Computed values

## N-doped antipolar Pbca ZrO₂ (3.12% of anion sites) with charge-compensating vacancies on 1.56% of the O sites, sharing the in-plane lattice of the polar phase's (111) film at 0% biaxial strain, in the orientation where its own energy is lowest, Zr₃₂O₆₁N₂ computational cell
r2SCAN+rVV10 results
mean Bader charge of Zr: 2.67 e
mean Bader charge of O: -1.35 e
mean Bader charge of N: -1.68 e

## tetragonal (P42/nmc) ZrO2, clamped to the polar phase's (101) plane at +2% biaxial strain, in its own lowest orientation
r2SCAN+rVV10 results
mean Bader charge of Zr: 2.69 e

## wurtzite AlN with Zr on 6.25% of the cation sites and compensating vacancies on 2.08% of the cation sites, (0001) film at +3% biaxial strain, one quasi-random Al44Zr3N48 cell
r2SCAN+rVV10 results
mean Bader charge of Zr: 2.33 e